| Crystal | Space group | System | Functional | Remark | Result |
|---|---|---|---|---|---|
| rocksalt ZrC | - | +3% (110) biaxial strain | WC | - | density of states within about 0.2 eV of the Fermi energy 0.159 states/eV per atom; Fermi velocity averaged over the Fermi surface 5.475 10⁵ m/s |
| Ba2ScAsS6 | Fm-3m | - | SCAN | - | density of states within about 0.4 eV of the Fermi energy 0.569 states/eV per atom |
| TiPtGe | P-6m2 | - | PET-OMat-S (machine-learned potential) | - | atomic volume 15.6 A^3/atom |
| LiCu2Rh3S6 | R-3 | - | SCAN | doubtful: it includes the strain energy of another functional's geometry | mixing energy relative to LiRhS2 and CuRhS2 in the P-3m1 structure 2.227 meV per atom |
| hexagonal TiB2 | - | - | PBEsol | - | density of states within about 0.2 eV of the Fermi energy 0.129 states/eV per atom |
| HfGeO4 | P-42_1m | - | r²SCAN+rVV10 | - | CBM effective mass 0.48 m_0 |
| Ti2PtSi2 | C2/m | - | HSE06 | - | computed Eg 0.00 eV |
| Ag2CdGeSe3Te | Cm | biaxially strained by +1.6% in the (010) plane, cell otherwise fixed | PBEsol | - | E_strain 4.906 meV per atom; mean in-plane stress σ∥ (positive = tensile) 1.764 GPa |
| BaCdAu2Zn | F222 | - | HISS | - | softest optical mode frequency at q = 0 (negative if unstable) 49.88 cm-1 |
| KNaC2N2 | Pmc2_1 | - | PBEsol | - | atomic volume 31.6 A^3/atom |
| PtAu2Cu | Cmmm | - | PBEsol | - | bulk modulus B 199 GPa |
| Ba4CaBi2O2 | P4/mmm | - | PBEsol | - | atomic volume 31.4 A^3/atom |
| LiLu2RuO6 | P2_1/c | - | PBEsol | without LO-TO splitting | highest phonon wavenumber at q = 0 (without LO–TO splitting) 674 cm-1 |
| InB3N3As | P3m1 | - | HSE06 | doubtful: it relaxed to a cell whose proportions differ from the given one's by over 8% | computed Eg 0.00 eV |
| EuCuCoP2 | I-4m2 | - | PBEsol | - | second-order elastic constant C13 86.12 GPa; second-order elastic constant C33 185.1 GPa; second-order elastic constant C44 96.44 GPa; maximum site-projected spin moment 6.577 μ_B; Voigt-Reuss-Hill Poisson ratio ν_VRH 0.241; polycrystalline longitudinal sound velocity 5.424 km/s |
| CsRbLi2TiSe4 | P2 | - | AK13 | doubtful | CBM effective mass 4.04 m_0 |
| InBiO4 | P2/c | - | r2SCAN | without LO-TO splitting | highest phonon wavenumber at q = 0 (without LO–TO splitting) 666 cm-1 |
| Li2MgZnSb2 | P-4m2 | - | SOGGA | doubtful | static dielectric constant 17.7 |
| SrAl2 | P4/nmm | - | r2SCAN | doubtful: two programs disagree under PBEsol | intraband plasma frequency ωp (E ∥ c) 0.776 eV; bulk resistivity × MFP, c direction 155.4 10⁻¹⁶ Ω m² |
| Y2AlGaN4 | C2/m | - | DD-RSH-CAM | - | computed Eg 2.35 eV |
| NaBaScWO6 | F-43m | - | vdW-DF2 | - | bulk modulus B 140 GPa |
| ScHfMo4 | F-43m | - | HSE06 | - | softest optical mode frequency at q = 0 (negative if unstable) 142.5 cm-1 |
| Ga6NPSb4 | Pmm2 | - | PET-OMat-S (machine-learned potential) | - | formation energy per atom -0.09 eV atom⁻¹ |
| BaNi2Cd | R-3m | - | PET-OMat-S (machine-learned potential) | - | Hill shear modulus 18.42 GPa; E_VRH 49.52 GPa; second-order elastic constant C11 108.5 GPa; second-order elastic constant C12 71.27 GPa; second-order elastic constant C13 18.09 GPa; second-order elastic constant C33 74.26 GPa |
| Ag2GaBO4 | I-4 | - | PBEsol+D3(BJ) | doubtful: it includes the strain energy of another functional's geometry | formation energy per atom -1.29 eV atom⁻¹ |
| Sr2MgSbAs | Cmc2_1 | - | PET-OMat-S (machine-learned potential) | - | bulk modulus B 36 GPa |
| Cs2TaNbO6 | R3m | - | PBEsol | doubtful: the cell is unstable against strain in DFT | second-order elastic constant C11 172.7 GPa; second-order elastic constant C12 55.09 GPa; second-order elastic constant C13 17.76 GPa; second-order elastic constant C33 184.3 GPa; second-order elastic constant C44 8.29 GPa |
| InZn | Fd-3m | - | r2SCAN | - | atomic volume 21.1 A^3/atom |
| W4NbMo3 | Cm | - | SevenNet-l3i5 (machine-learned potential) | - | vt (polycrystal) 2.191 km/s; Debye temperature from elastic wave velocities 290.8 K |
| La2ScSbTe6 | Cm | - | r²SCAN+D3(BJ) | - | atomic volume 35.9 A^3/atom |
| Cd3Pt4Ga | I4/mmm | - | HSE12 | - | density of states within about 0.2 eV of the Fermi energy 0.183 states/eV per atom |
| BeHg3S4 | I-42m | -0.5% (001) biaxial strain | r²SCAN+D3(BJ)-ATM | - | atomic volume 22.1 A^3/atom |